Calculations on an O atom (bonded to 2 Ga and 1 Zn; 2.97 Å from the defect) at interstitial H (charge +1; as a hydroxyl; nearest metals Ga at 2.5 Å, Ga at 2.5 Å, Zn at 2.6 Å, Zn at 2.9 Å and Ga at 3.1 Å) in amorphous Ga-Zn-O with Ga:Zn = 5:1 with r²SCAN (remark: not checked against measurements; a learned potential made the glass; without the cell's charged background, about 0.2 eV higher per unit of positive charge; with the core hole its sign may differ) yield an initial-state ΔBE(O 1s) vs. the O mean in the defect-free film of 0.20 eV and an initial-state O 1s core-level binding energy shift relative to the same atom in the defect-free structure of 0.49 eV. Calculations on Bi-doped tetragonal (P42/nmc) HfO$_{2}$ with Bi on 12.5% of cation sites and compensating vacancies on 3.12% of O sites (stress-free, one quasi-random Hf28Bi4O62 cell) with r²SCAN (remark: the same calculation in r2SCAN+rVV10 missed its lab check; the tetragonal cell is distorted, and is tetragonal only on average) yield an orientationally averaged static dielectric constant, clamped cell of 33.5, a minimum principal value of the static relative permittivity tensor at fixed strain of 23.7, an intermediate principal static dielectric constant at constant strain of 32.7 and a highest principal static relative permittivity at constant strain of 44.0. Calculations on a 5-atom Mo cluster on Cu(111) (lowest form found, unreacted with the surface) with GGA-PBEsol (remark: the same calculation in r2SCAN+rVV10 missed its lab check) yield an energy gain per atom on clustering of isolated adatoms (positive if clustering is favourable) of 2.20 eV, an energy required to detach a single atom from the cluster onto the bare surface as an isolated adatom of 2.19 eV, an energy per atom relative to the bulk metal of 2.05 eV, a cluster binding energy per atom with respect to atoms in vacuum (> 0 if bound) of 5.07 eV and an energy cost of dividing into two surface-bound clusters with 3 and 2 atoms of 1.38 eV. Calculations on the gas-phase reaction SnH2(NH3) → SnH2 + NH3 with a collision-limit estimate on CCSD(T)//PBE0-D3(BJ) (remark: not checked against measurements) yield a log10 k$_{∞}$ (s⁻¹), upper bound, 200 °C of 7.8, a log10 k$_{∞}$ (s⁻¹), upper bound, 300 °C of 9.3 and a log10 k$_{∞}$ (s⁻¹), upper bound, 400 °C of 10.3. With transition-state theory on HSE06-D3(BJ)//r²SCAN+rVV10, we obtain for the reaction N-H* + TaCl5 → N-TaCl4* + HCl on amorphous Si$_{3}$N$_{4}$ surface with 4.3 NH$_{2}$ nm⁻² and 4.3 NH nm⁻² (1.16 nm² cell, gas at 10 Pa) (remark: r2SCAN+rVV10 missed its lab check on sticking probabilities; its edge-sharing tetrahedra may be unusually reactive; one patch of a glass that a learned potential made; the slab has a lower form) a log10 of the reaction probability at 250 °C of 0.0. With r²SCAN+rVV10, we obtain for pseudomorphic iron on palladium (110) (2 monolayers) (remark: the slab's magnetism may be an artefact) a vacuum level relative to the Fermi level of 3.88 eV, a minimum first-layer–substrate Pd distance of 2.65 Å, an average Bader charge of the first-layer atoms of 0.33 e, an abs(μ$_{spin}$) per atom (Hirshfeld, top layer) of 3.38 μ_B and a d-band center of the top layer relative to the Fermi level of -1.76 eV. Calculations on surface decomposition of CHOH* to HCO* + H* on the Al termination of Al$_{3}$Ta(110) with rev-vdW-DF2 (remark: not checked against measurements) yield a ΔE of reaction with adsorbates at infinite separation of -0.19 eV. Calculations on Al(CH$_{3}$)$_{3}$ adsorbed on the Al-terminated (100) face of RuAl after preadsorption of 6.5 CH$_{3}$ species per nm² (1.07 nm² cell) with rev-vdW-DF2 (remark: this method missed its lab check on clean surfaces; it binds differently on the clean surface) yield a change in adsorption energy relative to the clean surface (positive = weaker binding) of 1.00 eV. Calculations on an O atom (bonded to 1 Si at 1.69 Å and 2 Al at 1.76 to 1.91 Å; 2.5 Å from the defect's centre; 1.0 Å into the amorphous Al2O3 from the interface) at an O vacancy with added H (charge +1; 0.3 Å into the amorphous Al2O3 from the interface) in a stack of Al$_{2}$O$_{3}$ on SiO$_{2}$ (both amorphous) with PBEsol ΔSCF on HSE06 geometries (remark: atoms' shifts narrowly missed their lab check; one small model of the interface; includes a wider rearrangement of the stack) yield a core-level shift (CLS) of O 1s from its mean binding energy inside the pristine (defect-free) amorphous Al$_{2}$O$_{3}$ of 1.53 eV, an O 1s binding energy shift due to initial-state effects, relative to the line averaged over the interior of the amorphous Al$_{2}$O$_{3}$ before the defect is introduced of 1.33 eV and a final-state shift ΔE$_{FS}$(O 1s) vs. the mean line inside a-Al$_{2}$O$_{3}$ without the defect of 0.20 eV. With rev-vdW-DF2, we obtain for SiHOC(CH$_{3}$)(CHC(CH$_{3}$)(O))* on Ir(211) (remark: this method missed its lab check) a formation energy w.r.t. CH$_{4}$(g) + H$_{2}$O(g) + SiH$_{4}$(g) + H$_{2}$(g) of 0.89 eV. With r²SCAN-D4//ωB97X-D3(BJ), we obtain for the gas-phase ion-pair formation e⁻ + AlMe(vinyl) → Al(vinyl)⁺ + CH3⁻ + e⁻ (remark: not checked against measurements) a minimum energy thermochemically required for the reaction at 0 K of 9.71 eV. Calculations on the gas-phase dissociative ionization e⁻ + SiH3(CH2Ph) → SiH3⁺ + CH2Ph + 2 e⁻ with PBE0-D3(BJ)//ωB97X-D3(BJ) (remark: not checked against measurements) yield a minimum energy thermochemically required for the reaction at 0 K of 11.27 eV. With a collision-limit estimate on ωB97M-V//PBE0-D3(BJ) with Lindemann falloff, we obtain for the gas-phase reaction Pt(CH2CHCH2)2 → Pt(CH2CHCH2) + CH2CHCH2 (remark: not checked against measurements) a decadic logarithm of the maximum rate coefficient in s⁻¹ at 300 °C in 100 Pa of N$_{2}$ of -14.9. Calculations on a single Ta adatom on TiN(111), with a full layer of O in the places of the next N with transition-state theory on rev-vdW-DF2 (remark: the same calculation in r2SCAN+rVV10 missed its lab check on barriers; an idealized termination; the prefactor is assumed, and may be tenfold off) yield a hop frequency per pathway in the easiest direction at 25 °C of 2.1e-08 s⁻¹, a hop frequency per pathway in the easiest direction at 100 °C of 0.00034 s⁻¹, a hop frequency per pathway in the easiest direction at 250 °C of 24 s⁻¹ and a hop frequency per pathway in the easiest direction at 400 °C of 12000 s⁻¹. With PW6B95-D3(BJ)//ωB97X-D3(BJ), we obtain for the gas-phase silylation Ir(acac)(CO)2 + SiH2Cl2 → Ir(SiHCl2)(CO)2 + Hacac (Hacac: acetylacetone (enol), acac: acetylacetonate) (remark: not checked against measurements) an enthalpy of reaction at 298 K of 100.6 kJ mol⁻¹. With r²SCAN, we obtain for tin-doped InAs (F-43m) with a dopant concentration of 5.6×10²⁰ atoms/cm³ (3.12% of the indium replaced) (periodic array of neutral dopants, at the undoped r2SCAN+rVV10 lattice, no spin-orbit coupling) (remark: not checked against measurements) an electron–dopant scattering potential (rms matrix element × cell volume) for states 0.90 Å⁻¹ apart and 1.27 eV from the band edge of 150 eV Å³. With B2GP-PLYP-D3(BJ)//ωB97X-D3(BJ), we obtain for the gas-phase dissociative ionization e⁻ + AlMe2(OiPr) → AlMe(OiPr) + CH3⁺ + 2 e⁻ (remark: not checked against measurements) a minimum energy thermochemically required for the reaction at 0 K of 13.23 eV. Calculations on the adsorbate reaction NH* + O* ⟶ OH* + N* on the (111) surface of rhodium with RPBE//rev-vdW-DF2 (remark: not checked against measurements) yield a ΔE of reaction with adsorbates at infinite separation of 0.43 eV. With ωB97M-V/SMD//B3LYP-D4 with 12 explicit outer waters, we obtain for the aqueous-phase conversion of [In(SO$_{4}$)(H$_{2}$O)$_{5}$]⁺ to [In(SO$_{4}$)(OH)(H$_{2}$O)$_{4}$] with release of H⁺ (ligand, in any protonation state: sulfate) (remark: this method missed its lab check; the method's mean absolute error on like measurements is 1.6 log units) an acidity constant pK_a at 25 °C of 5.6 and a ΔG°_rxn(25 °C) of 32.1 kJ mol⁻¹. With HSE, we obtain for iridium incorporated on the silicon sublattice (Ir$_{\mathrm{Si}}$) in 4H-SiC in P6$_{3}$mc, no. 186 (on the hexagonal site of Si, net spin 0 μB at charge +1 and 1 μB at charge 0) a charge-state transition level (1+/0) referenced to the VBM of 1.77 eV and a charge-state transition level (1+/0) under the CBM of 1.37 eV. Calculations on (benzene)(1,3-cyclohexadiene)ruthenium adsorbed on a-Ta$_{2}$O$_{5}$ (4.7 OH/nm²) (1.27 nm² cell) with transition-state theory on HSE06-D3(BJ)//r²SCAN+rVV10 (remark: not checked against measurements; one patch of a glass that a learned potential made; the slab has a lower form) yield an E$_{a}$(molecular desorption, 250 °C) in the Arrhenius rate law of 1.36 eV, a log10 of the first-order rate constant for molecular desorption in s⁻¹ at 150 °C of 1.9, a log10 of the first-order rate constant for molecular desorption in s⁻¹ at 250 °C of 5.0, a log10 of the first-order rate constant for molecular desorption in s⁻¹ at 350 °C of 7.1 and a log10 of the first-order rate constant for molecular desorption in s⁻¹ at 450 °C of 8.6. With HSE, we obtain for antisite aluminum on the nitrogen sublattice (Al$_{\mathrm{N}}$) in 2H-AlN (charge +3, spin 1/2, about C1 symmetry, nucleus: Al with 2 N at 2.00 to 2.08 Å and 4 Al at 2.31 to 2.61 Å, part of the defect and with the most spin) (remark: this charge is never the stable one; the isotropic part lacks core polarization) a smallest-magnitude principal value of the ²⁷Al hyperfine tensor of 77.9 MHz, an aluminum-27 A-tensor principal value ranked second by magnitude of 83.8 MHz and an aluminum-27 A-tensor principal value with the largest magnitude of 244 MHz. Calculations on a Ga atom (bonded to 4 O; to 5 O without the defect; 2.28 Å from the defect) at an O vacancy holding one H (charge +1; as H on metal; the missing O was bonded to 2 In and 2 Ga; nearest metals In at 2.0 Å, Ga at 2.3 Å, In at 2.3 Å, Ga at 2.4 Å and In at 2.9 Å) in amorphous phase of In-Ga-Zn-O with 3:2:1 cation stoichiometry with r²SCAN (remark: not checked against measurements; a learned potential made the glass; without the cell's charged background, about 0.2 eV higher per unit of positive charge; with the core hole its sign may differ) yield an initial-state ΔBE(Ga 1s) vs. the Ga mean in the defect-free film of 0.86 eV and an initial-state Ga 1s core-level binding energy shift relative to the same atom in the defect-free structure of 0.41 eV. With LAK with a full core hole on r²SCAN geometries, we obtain for an O atom (neighbours Ga at 1.87 Å (which has 4 O), Zn at 1.96 Å (4 O), In at 2.17 Å (6 O), Zn at 2.24 Å (5 O)) in amorphous phase of In-Ga-Zn-O with 1:3:6 cation stoichiometry (defect-free, quenched sample 3, 1 eV broadening, energy scale calibrated to ZnO's measured peak) (remark: not checked against measurements; a learned potential made the glass) an O K-edge XAS peak cross-section (1st of 2 peaks) of 1.14 Mb and an absolute height of the 2nd of 2 peaks in the oxygen K-edge absorption spectrum of 0.82 Mb. With r²SCAN+rVV10, we obtain for single Ti adatom on a free-standing h-BN monolayer containing a single N vacancy (remark: not checked against measurements; a trap on the path costs more to leave) an E$_{a}$ for penetration of the sheet from above, from the landing site of 1.81 eV and an E$_{a}$ for penetration of the sheet from below, from the landing site of 1.81 eV. Calculations on antisite mixing between the sublattices of TiSi$_{2}$ in Cmcm, no. 63 (long-range order parameter 0.50, where 1 is ordered and 0 random) with GGA-PBEsol (remark: the lattice partly rebuilt itself on relaxing; a cell changed shape, which a film might not allow) yield a DOS at E$_{F}$ of 0.51 states/(eV atom) and an E − E$_{perfect}$ per atom of 0.301 eV per atom. With RPBE ΔSCF on r²SCAN+rVV10 geometries, we obtain for a C atom (bonded to H, 2 C and Mg; one of 5 alike) of intact adsorbed MgCp2 on O(2×2)/Ru(0001) surface with hcp-site O at 1/4 ML coverage (coverage 0.99 per nm²) (remark: its lab check passed, but had no case like this; partly dissociated, with a bond stretched by over 18%) a C 1s binding energy (referenced to the Fermi level, calibrated to one measured line) of 284.18 eV. With LAK, we obtain for ReCoB in Pnma, no. 62 (r2SCAN structure, axes b < a < c) a ballistic conductance per unit area across the (111) plane of 0.638 ×10¹⁵ S/m². Calculations on an O atom (bonded to 1 In and 2 Ga; 2.92 Å from the defect) at an O vacancy holding one H (charge -1; as H on metal; the missing O was bonded to 1 In and 3 Ga; nearest metals In at 2.0 Å, Ga at 2.1 Å, Ga at 2.2 Å, Ga at 2.4 Å and Ga at 3.2 Å) in amorphous In-Ga-O with In:Ga = 1:2 with HSE06 on r²SCAN geometries (remark: such values missed their lab check; a learned potential made the glass; metals trap two of the electrons, and in HSE06 such forms are almost never as stable as charge +1) yield a NQCC C_Q for ¹⁷O of 4.73 MHz. With HSE06 on r²SCAN geometries, we obtain for an In atom (bonded to 5 O at 2.07 to 2.24 Å) in reduced-density amorphous InGaZnO$_{4}$ (ρ = 5.24 g cm⁻³) (defect-free, quenched sample 6) (remark: such values missed their lab check, which had only other elements; a learned potential made the glass) a ¹¹⁵In NMR quadrupolar coupling parameter C_Q of 79 MHz. Calculations on oxygen interstitial migration in CoSi in P2$_{1}$3, no. 198 with RPBE on rescaled r²SCAN geometries (remark: not checked against measurements) yield an E$_{m}$ (3D diffusion, without ZPE) of 0.88 eV and an energy barrier to diffusion in 3D with zero-point vibrational energy from r2SCAN of 0.85 eV. Calculations on polar Pca2₁ Hf$_{0.25}$Zr$_{0.75}$O$_{2}$ containing Ca on 3.12% of cation sites together with compensating O-site vacancies on 1.56% of O sites (stress-free, one quasi-random Zr24Hf7CaO63 cell) with r²SCAN+rVV10 (remark: not checked against measurements) yield an average high-frequency dielectric constant ε$_{∞}$ of 4.92.